Simulation summary

When the (001) surface plane of cubic lead fluoride (PbF3) (space group Fm-3m, cubic) (4.5 Å film) is calculated with LDA, the electron affinity is 5.60 eV.
When triclinic barium copper oxide (BaCuO4) (space group P-1, triclinic) is calculated with PBEsol+U (remark: doubtful), the electron effective mass is 2.80 m_e.